Calculations on Sn substituting for Ga in CdInGaSe4 (space group I-4) (1 in 5) with PBE (remark: doubtful) yield a substitution energy of 1.22 eV.
Calculations on lithium at the magnesium position in HfMgB4 (space group Pmmm) (1 in every 4 substituted) with PBEsol yield a substitution energy of 0.34 eV.
Calculations on antimony at the silicon position (site 3 of 4) in silicon dioxide (space group P1) (1 in every 8 substituted) with LDA (remark: doubtful: it includes the strain energy of another functional's geometry) yield a substitution energy of 6.56 eV.
Calculations on mercury at the cadmium position in PbCdLi2 (space group Fm-3m) (1 in every 8 substituted) with PBE yield a substitution energy of -0.18 eV.
With PBEsol, we obtain for oxygen at the nitrogen position (next to 4 Ga) in AlGa2N2As (space group P3m1) (1 in every 8 substituted) a substitution energy of -1.25 eV.
With SevenNet-l3i5+D3(BJ) (machine-learned potential), we obtain for Se substituting for As (next to 3 Ga and 1 In) in In3Ga4P5As2 (space group Cm) (1 in 4) a substitution energy of -0.45 eV.
With PBE, we obtain for scandium at the barium position in HfBaCs2S4 (space group P-3m1) (1 in every 4 substituted) a substitution energy of -2.07 eV.
With PET-OMat-S (machine-learned potential), we obtain for tantalum at the tin position in SnGeSi2O8 (space group Immm) (1 in every 4 substituted) a substitution energy of -3.63 eV.
Calculations on niobium at the hafnium position in ordered Hf0.5Ti0.5O2 (space group I-4m2) (1 in every 5 substituted) with PET-OMat-S+D3(BJ) (machine-learned potential) yield a substitution energy of 3.29 eV.
With PBE+D3(BJ), we obtain for tantalum at the zirconium position in ZrHf2Se6 (space group P-3m1) (1 in every 4 substituted) a substitution energy of 1.82 eV.
With vdW-DF-cx, we obtain for scandium at the antimony position in Bi4Sb2Te9 (space group P-1) (1 in every 4 substituted) (remark: doubtful: it includes the strain energy of another functional's geometry) a substitution energy of -2.75 eV.
Calculations on B substituting for Si (next to 4 Si) in Si5C3 (space group P-43m) (1 in 20) with PET-OMat-S (machine-learned potential) yield a substitution energy of -1.68 eV.
Calculations on Bi substituting for Sb in BaPtSb (space group P-6m2) (1 in 8) with PBEsol yield a substitution energy of 0.61 eV.
With PBE+D3(BJ), we obtain for Ga substituting for Sn in SnPtS2Se2 (space group Pm) (1 in 4) a substitution energy of 0.19 eV.
Calculations on Bi substituting for Se (site 1 of 5) in TeSe5 (space group P1) (1 in 25) with PBE yield a substitution energy of 0.11 eV.
Calculations on nitrogen at the oxygen position (site 2 of 4) in ZrSi3O8 (space group C2) (1 in every 16 substituted) with PBEsol yield a substitution energy of 5.21 eV.